{"formula": "aqueous [Si(C2O4)3]²⁻ ion", "case": "octahedral, singlet, ligand bound by 6 carboxyl O; ligand, in any protonation state: oxalate", "xc": "B3LYP-D4/C-PCM with no outer waters", "bond length from Si to the ligand's carboxyl O [Å]": 1.785}